Formula  Symmetry  Theory  Remark  Energy relative to the P-62m structure [meV/atom]
Ti2Ge  I4/mcm  rVV10  doubtful: it includes the strain energy of another functional's geometry  61.44
tetragonal TiNbGe  No. 139  HSE06  doubtful: it includes the strain energy of another functional's geometry  64.54